DFT results

* ZrPtGe2 [Pmn21, No. 31]: DFT-PBE formation energy -0.57 eV per atom
* AgInCl4 [C2/m, No. 12], 2D sheet, 1 layer: PBE+D3(BJ) formation energy -0.93 eV per atom